pristine Cu(111), surface Cu atom (bonded to 9 Cu, and to F of the adsorbate; level with the adsorbate-free surface's top heavy atom; one of 3 alike) beside reacted FNO (split into F (on Cu) and NO (on Cu)), 1.14 nm⁻² coverage by RPBE ΔSCF on r²SCAN+rVV10 geometries (remark: its lab check passed, but had no case like this; other products may be lower) → EB(Cu 2p3/2) (EF = 0, calibrated to one experimental line) 932.36 eV, binding energy offset of the copper 2p3/2 photoemission peak from the substrate's own peak -0.45 eV